Simulation summary

We ran DFT (r2SCAN) on L12 MnPt3 and found that its theoretical density is 17.80 g/cc, its E_hull (compound itself excluded from the hull) is -41 meV atom⁻¹, its energy of cohesion is 5.58 eV atom⁻¹ and its DOS at EF is 0.72 per eV per atom.